Calculated properties

Cu6GaGe (space group Pmm2) by DFT (r2SCAN) -> B_0 147 GPa
Ti2Ir3In2 (space group R-3m) by DFT (r2SCAN) -> average Bader volume of Ti 9.3 Å³, average Bader volume of Ir 21.8 Å³, average Bader volume of In 18.5 Å³